Computed values

At the r2SCAN+rVV10 level, a Hf atom (in C8H25HfN4; bonded to 4 N, and to 2 O of the surface) of reacted Hf(NMe2)4 (turned into C8H26HfN4O (with H2O from the slab, on Ge and O)) on Ge(100)-(2×1), with one OH and one H on each dimer, and every OH on the same side of the row (coverage 0.78 per nm²) (remark: other products may be lower) shows a shortest Hf–N bond length of 2.09 Å, a longest Hf–N bond length of 2.45 Å, a min. Hf-O bond length (to surface) of 2.04 Å, a Hf-O bond length to surface (max) of 2.09 Å and a vertical distance above the highest heavy atom of the adsorbate-free surface of 1.2 Å.